Simulation summary

According to r²SCAN, a (100) slab of BrI<sub>5</sub>Rb<sub>2</sub>Si (space group I4mm) (15.8 Å slab) has a surface formation energy of 0.09 J/m2.
At the DFT-LDA level, a (010) slab of CuIn<sub>2</sub> (space group C2/m) (5.3 Å slab) (remark: doubtful: it includes the strain energy of another functional's geometry) shows a surface formation energy of 0.70 J/m2.
According to PET-MAD-S 1.6 (machine-learned potential), a (010) slab of CGe<sub>3</sub>Si<sub>3</sub>Sn (space group Cm) (9.6 Å slab) has a surface formation energy of 1.23 J/m2.
According to GGA-PBEsol, the (10-10) surface of NiAs-type MoN (space group P63/mmc) (7.5 Å film) has a surface formation energy of 1.72 J/m2.
According to GGA-PBE, a (110) slab of CoCu<sub>3</sub> (space group Fm-3m) (6.1 Å slab) has a surface formation energy of 1.51 J/m2.
At the GGA-PBEsol level, a (010) slab of HfTiO<sub>4</sub> (hafnium titanate) (space group P2<sub>1</sub>2<sub>1</sub>2) (5.1 Å slab) shows a surface formation energy of 1.20 J/m2.
According to GGA-PBE, a (100) slab of Al<sub>4</sub>GaP<sub>5</sub> (space group I-4m2) (3.9 Å slab) has a surface formation energy of 0.68 J/m2.
According to GGA-PBEsol, a (010) slab of Ca<sub>2</sub>PtZn (space group Amm2) (8.4 Å slab) (remark: doubtful: it includes the strain energy of another functional's geometry) has a surface formation energy of 0.80 J/m2.
At the PET-OMat-S (machine-learned potential) level, a (110) slab of Mo<sub>4</sub>Ti (space group I4/m) (15.0 Å slab) shows a surface formation energy of 3.07 J/m2.
According to GGA-PBEsol, a (11-20) slab of AuPdSn<sub>2</sub> (space group P-3m1) (8.5 Å slab) (remark: doubtful: it includes the strain energy of another functional's geometry) has a surface formation energy of 0.98 J/m2.
At the MACE-MPA-0 (machine-learned potential) level, a (001) slab of scheelite-type hafnium germanate (10.6 Å slab) shows a surface formation energy of 0.89 J/m2.
According to GGA-PBE, a (100) slab of CGeSi<sub>2</sub> (space group Pmn2<sub>1</sub>) (10.0 Å slab) has a surface formation energy of 0.45 J/m2.
According to vdW-DF-cx, a (11-20) slab of C<sub>4</sub>Nb<sub>3</sub>Ta (space group R-3m) (7.9 Å slab) (remark: doubtful: it includes the strain energy of another functional's geometry) has a surface formation energy of 3.74 J/m2.
According to PET-OMAD-S (machine-learned potential), a (11-20) slab of CdHgTe<sub>2</sub> (space group R3m) (7.1 Å slab) has a surface formation energy of 0.22 J/m2.
According to PET-OMat-S (machine-learned potential), a (110) slab of zinc blende boron phosphide (space group F-43m) (20.8 Å slab) has a surface formation energy of 1.92 J/m2.
According to CHGNet 0.3.0 (machine-learned potential), a (100) slab of MoW (space group Cmmm) (9.4 Å slab) has a surface formation energy of 2.57 J/m2.
At the MACE-MPA-0 (machine-learned potential) level, a (0001) slab of IrMn<sub>3</sub> (space group P6<sub>3</sub>/mmc) (8.1 Å slab) shows a surface formation energy of 2.31 J/m2.
According to GGA-PBEsol, a (111) slab of Fe (iron) (space group Fm-3m) (9.8 Å slab) (remark: doubtful) has a surface formation energy of 3.16 J/m2. In the lab, Fe (phase not stated) shows a mean surface energy of 2 J/m² (high temperature, creep of wires).
According to GGA-PBEsol, a (010) slab of RuSi<sub>2</sub>Zr (space group Pmc2<sub>1</sub>) (7.1 Å slab) has a surface formation energy of 2.69 J/m2.
According to GGA-PBE, the (11-20) surface of In2AlSb3 (space group P3m1) (4.5 Å film) (remark: doubtful: it includes the strain energy of another functional's geometry) has a surface formation energy of 0.35 J/m2.
According to GGA-PBE, a (10-10) slab of WZ indium phosphide (3.6 Å slab) has a surface formation energy of 0.40 J/m2. As measured, InP (F-43m) has a surface energy of 0.86 J/m² ((110) face, fracture surface energy).
According to GGA-PBE, the (110) surface of RuNiAl2 (space group P4/mmm) (6.3 Å film) (remark: doubtful: it includes the strain energy of another functional's geometry) has a surface formation energy of 1.90 J/m2.
At the GGA-PBEsol level, a (100) slab of GeO<sub>4</sub>Si (space group C2/m) (13.1 Å slab) shows a surface formation energy of 1.89 J/m2.
At the MACE-MPA-0 (machine-learned potential) level, a (100) slab of PRu<sub>2</sub>Sb (space group Pmn2<sub>1</sub>) (9.4 Å slab) shows a surface formation energy of 1.18 J/m2.